DFT results

free-standing ZrO2 slab (parent phase: polar orthorhombic Pca21, orientation: (010), cation layers: 6), polar direction c, 3 O → 2 N exchanges at a density of 1 per 27 Å² on each side; HSE06 on r²SCAN+rVV10 geometries (remark: not checked against measurements; the k-mesh can miss a band edge); mean electron affinity χ of the two faces, referenced to the bulk conduction band minimum: 1.12 eV
a free-standing (100) film of 4 cation layers cut from polar orthorhombic (Pca21) HfO2, polar axis c, bare; one-shot HSE06 on r²SCAN+rVV10 orbitals and geometries (remark: not checked against measurements; the k-mesh can miss a band edge); mean electron affinity χ of the two faces, referenced to the bulk conduction band minimum: 2.46 eV
a free-standing (100) film of 6 cation layers cut from monoclinic (P21/c) Hf0.5Zr0.5O2, Hf and Zr in alternate planes, with 2 × (O replaced by NH) on each face per 27 Å² cell; r²SCAN+rVV10 (remark: not checked against measurements; sensitive to the arrangement of H; the k-mesh can miss a band edge); mean electron affinity χ of the two faces, referenced to the bulk conduction band minimum: 1.88 eV